Crystal & Space group & System & Functional & Remark & Result \\
\hline
Si–N bond cleavage in SiH(OH)$_{2}$-NHSiH$_{3}$ (silicon nitride cluster model) via acid hydrolysis with aqueous H$_{3}$O⁺ & - & 3 additional explicit water molecules, 1 M etchant, associative mechanism & PBE0-D3(BJ)/SMD//B3LYP-D4 & this method missed its lab check & relative Gibbs energy of the pre-reactive complex (25 °C, separated reactants as zero) 22.9 kJ mol⁻¹; Gibbs free energy of the intermediate (adduct) relative to the separated reactants at 25 °C 22.1 kJ mol⁻¹; ΔG(separated reactants → TS2) for Si–N bond cleavage with transfer of hydrogen at 25 °C 25.5 kJ mol⁻¹; Gibbs free energy of the product complex relative to the separated reactants at 25 °C -35.4 kJ mol⁻¹ \\
Se-site substitutional SH in a single layer of InSe in vacuum & - & - & HSE06 & depends on the cell's size; one charge is never the lowest in HSE06 (negative U); such values missed their lab check & (-/0) level relative to the valence band maximum 1.48 eV; (-/0) level's depth below the conduction band minimum 0.78 eV; absolute (0/-1) transition level (vacuum level = 0) -4.95 eV \\
an isolated pair of neutral K and Pd atoms & - & lowest electronic state found, head-on collision, by centre-of-mass energy & scalar-relativistic PBE0 & not checked against measurements & closest-approach distance at 1000 eV 0.580 angstrom; closest-approach distance at 3000 eV 0.3952 angstrom \\
sapphire (Al$_{2}$O$_{3}$) & - & cobalt substitutional on aluminum (CoAl), electrically neutral & HSE06 & - & d_Co–O (3 nearest O) 1.91 angstrom; Co–O bond-stretching stiffness for each of the 3 O atoms closest to Co 7.7 eV/Å²; interatomic distance r between Co and its 4th–6th closest O atoms 1.92 angstrom; bond-stretching force constant k between Co and its 4th through 6th closest O atoms 7.0 eV/Å² \\
free-standing (101)-cut membrane of rutile-structured TiO$_{2}$ (P42/mnm) comprising 3 cationic layers & - & bare surfaces & HSE06 on r2SCAN+rVV10 geometries & not checked against measurements; the k-mesh can miss a band edge & bulk-referenced electron affinity (average of the two surfaces) 4.22 eV \\
Si(111), with one H on each top Si atom, then modified (added H: 3.5 per nm²) & - & recoil ejection of SiH2 from the surface, recoil group: whole SiH$_{2}$, direction: outward normal, Si-Si bonds to surface: 2, depth of group's Si below highest atom: 0.94 Å, cell: 1.15 nm², temperature: 0 K & r2SCAN molecular dynamics & this method missed its lab check on differences between elements' cohesive energies; the threshold for a recoil of one of its atoms alone could be quite different & threshold energy for recoil ejection 6.34 eV; E$_{th}$(recoil)/E$_{removal}$(frozen atoms) 1.28 \\
TiAl3 & I4/mmm & Co migration by the vacancy mechanism, on Al's site, paired with a vacancy of Al, rich limits set by the pure elements or spontaneous vacancies, ignoring other compounds & PBEsol on r2SCAN geometries & the same calculation in r2SCAN missed its lab check; diffusion in real samples may be far faster & activation energy of diffusion with equilibrium vacancies, Ti-rich 2.95 eV; activation energy of diffusion with equilibrium vacancies, Al-rich 3.49 eV \\
the gas-phase reaction Ru(chd)(CO)2 + Si(OH)(OSiH3)3 → RuH(OSi(OSiH3)3)(chd)(CO)2 & - & second reactant: a molecular model of a lone silanol; surface modeled: silica; chd: 1,3-cyclohexadiene & transition-state theory with Eckart tunneling on PW6B95-D3(BJ)//ωB97X-D3(BJ) & not checked against measurements; part of the path wasn't followed, so the barrier may be higher & base-10 logarithm of the limiting high-pressure rate constant k$_{∞}$ in cm³ molecule⁻¹ s⁻¹ at 100 °C -27.1; base-10 logarithm of the limiting high-pressure rate constant k$_{∞}$ in cm³ molecule⁻¹ s⁻¹ at 200 °C -25.2; base-10 logarithm of the limiting high-pressure rate constant k$_{∞}$ in cm³ molecule⁻¹ s⁻¹ at 300 °C -23.9; base-10 logarithm of the limiting high-pressure rate constant k$_{∞}$ in cm³ molecule⁻¹ s⁻¹ at 400 °C -23.0 \\
freestanding (100) film of cubic-phase CeO$_{2}$ (fluorite, space group Fm-3m) with a thickness of 6 cation layers & - & 4 H$_{2}$O(ads) per side per cell, cell area 29 Å² & r2SCAN+rVV10 & not checked against measurements & average M–OH bond length for surface OH coordinated to 2 cations 2.37 angstrom; average Bader charge on surface OH groups coordinated to 2 metal atoms -0.62 e; mean net charge (Bader) on surface H$_{2}$O with no bonded cation neighbours 0.00 e \\
polar orthorhombic (Pca21) Hf0.5Zr0.5O2 with Ca on 3.12% of the cation sites and compensating vacancies on 1.56% of the O sites & - & (001) film at -1% biaxial strain, one quasi-random Zr16Hf15CaO63 cell, uniform polarization reversal with oxygen crossing the cation planes, through Pbcm & r2SCAN & the same calculation in r2SCAN+rVV10 missed its lab check; real films switch at far lower fields & ideal coercive field from the steepest point of the switching energy profile, forward 18.3 MV/cm; ideal coercive field from the steepest point of the switching energy profile, backward 19.0 MV/cm \\
amorphous Ga-Zn-O with Ga:Zn = 1:5 & - & Zn atom (with a share of the trapped electrons; neighbours O at 1.91, 2.05 and 2.37 Å; nearest metal Zn at 2.50 Å; 2.4 Å from the defect) at interstitial H (charge -1; as a hydroxyl; nearest metals Zn at 2.3 Å, Zn at 2.4 Å, Ga at 2.5 Å, Zn at 2.5 Å and Zn at 2.6 Å) & r2SCAN ΔSCF & not checked against measurements; a learned potential made the glass; it may ionize in a larger cell; metals trap two of the electrons, and in HSE06 such forms are almost never as stable as charge +1; includes a lasting rearrangement of the glass; without the cell's charged background, about 0.2 eV higher per unit of positive charge & Zn 2p core-level shift (CLS) from the mean Zn binding energy in the pristine film -0.16 eV \\
the aqueous cleavage of the Si-O bond of Si(OH)F2-OSiH3 (a cluster model of SiO2) by H2F3⁻ & - & 3 further explicit waters, etchant at 1 mol/L, associative path & r2SCAN-D4/SMD//B3LYP-D4 & this method missed its lab check; the change with temperature is unreliable & log10 of the Eyring rate constant per bond (s⁻¹) at 80 °C and 1 M etchant 8.8 \\
SiO$_{2}$/Si(001) under 1.5% biaxial compressive strain & - & Si dangling bond (backed by three Si, a centre of the Pb family) (charge -1; 0.7 Å into the Si from the interface; nearest its centre are Si at 0.0 Å, Si at 2.3 Å and Si at 2.3 Å) in a stack & PBEsol on HSE06 geometries & atoms' shifts narrowly missed their lab check; one small model of the interface & initial-state contribution to the defect-induced Si 2p binding-energy shift of an atom 0.0 Å from the defect's center -1.04 eV; defect-induced chemical shift of the silicon 2p binding energy (initial state, one atom, lower-valued of 2 environments at 2.3 Å from the defect centre) -0.60 eV; defect-induced Si 2p BE shift without final-state effects (one atom 2.3 Å from the defect center, higher signed value of the 2 site types there) -0.48 eV; initial-state contribution to the defect-induced Si 2p binding-energy shift of an atom 2.4 Å from the defect's center -0.46 eV; initial-state contribution to the defect-induced O 1s binding-energy shift of an atom 3.1 Å from the defect's center -0.54 eV; initial-state contribution to the defect-induced O 1s binding-energy shift of an atom 3.4 Å from the defect's center -0.33 eV \\
dissociative (e,2e) ionization of gas-phase FeBr$_{2}$(CO) to CO⁺ and neutral FeBr$_{2}$ & - & - & CCSD(T)//ωB97X-D3(BJ) & not checked against measurements & 0 K thermochemical threshold energy 14.55 eV \\
the reaction acac* + H2O* → Hacac* + OH* on Ru(10-11) & - & Hacac: acetylacetone (enol), acac: acetylacetonate & RPBE//rev-vdW-DF2 & the saddle is mainly another motion than the bond's breaking & activation barrier with respect to the separately adsorbed reactants 0.60 eV \\
CH$_{3}$OH(a) → CH$_{3}$(a) + OH(a), TiN(100), N/Ti termination & - & - & optB88-vdW//rev-vdW-DF2 & not checked against measurements & reaction energy with each species adsorbed separately -0.88 eV \\